Computed values

| Crystal | Symmetry | Theory | Average Hg-site bond length (3 nearest neighbors) [Å] |
|---|---|---|---|
| Mg₂HgN₂ | C2/m, No. 12 | DFT (r2SCAN) | 2.337 |